Calculated properties

tetragonal Ba₈LaYS₁₀ (space group No. 75) by DFT (r2SCAN) → E_f -2.38 eV/atom